Computed values

Crystal  Symmetry  Functional  Remark  Enthalpy of mixing ΔH_mix with respect to pure P63/mmc magnesium and P63/mmc calcium [meV per atom]
CaMg7  P-6m2  DFT-PBEsol  doubtful  4.685